DFT results

Task: estimate the RPBE result for Co₃PdB₂ in Fmm2 (alternating spin-up and spin-down (100) planes).
Answer: electronic density of states near the Fermi level (within about 0.4 eV) 1.194 states/eV per atom and maximum local spin moment 0.807 Bohr magnetons

Task: estimate the PET-OMAD-S (machine-learned potential) result for MoSi2-type OsAl₂ (+1.6% biaxial strain parallel to (001)).
Answer: E_strained − E_unstrained 7.046 meV per atom and direction-averaged in-plane stress σ_ip (positive for tension) 5.038 GPa